Simulation summary

Ga4 O1 in P-43m, cubic | rev-vdW-DF2 | electronic DOS in a window of about ±0.2 eV centered on the Fermi energy 0.640 states/eV per atom
Cu1 Sb2 Tl1 Zn1 in Pmmm, orthorhombic | PET-MAD-S 1.6 (machine-learned potential) | cell volume per atom 25.2 Å³/atom
low-temperature 4H-strontium manganese trioxide | DFT (PBE) (remark: not the ground state) | magnetic moment 0.60 Bohr magnetons per atom
Hf3W3C5 in Cm, +0.5% biaxial strain in the (001) plane | PET-OMat-S (machine-learned potential) | cell volume per atom 12.4 Å³/atom